Computed values

compound  symmetry  case  functional  result
InAlSe3  Cc  -  MACE-MPA-0 (machine-learned potential)  bulk modulus 25 GPa
CdHg3SeTe3  Pmm2  neutral Hg-on-Cd antisite, 32-atom cell  DFT-PBEsol  mean outward shift of the defect site's first shell of neighbours 0.013 Å; largest shift of a host atom 0.014 Å